Calculated properties

Formula & Symmetry & System & Theory & Remark & Formation enthalpy [eV] \\
\hline
triclinic AlIn₅N₅As & P1 & neutral O at an interstitial site (Oᵢ), 24-atom cell, from the pure elements & r2SCAN meta-GGA & - & -0.59 \\
W2Rh3Zn & P4/mmm & neutral W-on-Zn antisite, 24-atom cell, from the pure elements & r2SCAN meta-GGA & doubtful & 1.29 \\
tetragonal ordered In₀.₈Ga₀.₂As & I4̄m2 & neutral Ga antisite on the In site (Ga_{In}) (site 1 of 2), 30-atom cell, from the pure elements & r2SCAN meta-GGA & - & -0.05 \\
monoclinic Pb₈S₅SeTe₂ & P2/m & neutral Pb antisite on the S site (Pb_{S}) (site 3 of 3), 32-atom cell, from the pure elements & HSE06 hybrid DFT & doubtful: it includes the strain energy of another functional's geometry & 2.98 \\
Ta8Nb5 & P-1 & neutral Nb-on-Ta antisite (site 4 of 4), 26-atom cell, Ta-rich & HSE06 hybrid DFT & doubtful: it includes the strain energy of another functional's geometry & 0.04 \\
orthorhombic Sn₂PbTe₃ & Immm & neutral missing Pb atom (V_{Pb}), 30-atom cell, from the pure elements & r2SCAN meta-GGA & doubtful & 0.77 \\
rhombohedral TiWNb₂C₄ & R3m & neutral missing C atom (V_{C}) (next to 6 Nb), 32-atom cell, from the pure elements & r2SCAN meta-GGA & - & 0.46 \\
In8P5As2Sb & Amm2 & neutral Sb-on-In antisite (site 2 of 4), 32-atom cell, from the pure elements & GGA-PBEsol & doubtful & 1.43 \\